First-principles data

According to DFT-PBEsol, Hf11TiN16 [Pm] (remark: doubtful: the cell and its end members may not have kept one structure) has a mixing energy relative to Hf3N4 and Ti3N4 in the Pnma structure of 3.760 meV per atom.

According to DFT-PBEsol, Hf7Ti5N16 [Pm] (remark: doubtful: the cell and its end members may not have kept one structure) has a mixing energy relative to Hf3N4 and Ti3N4 in the Pnma structure of 26.04 meV per atom.